{"formula": "α-cristobalite SiO2(101) with 4.9 single silanols per nm²", "case": "etch step (*O)3Si(CF3) + HF(g) + H2O(g) → (*O)2SiF(CF3) + *OH + H2O(g) (HF breaking the Si-O back bond, with H2O as the proton's relay), 1.63 nm² cell", "xc": "RPBE//r2SCAN+rVV10", "remark": "not checked against measurements; a better way to the gas may need less; the product is barely a minimum", "desorption energy E_des of the volatile product [eV]": 0.34}